{"compound": "intermetallic PdIn₂", "space_group": "I4/mcm", "method": "HSE", "ΔEf [eV/atom]": -0.5}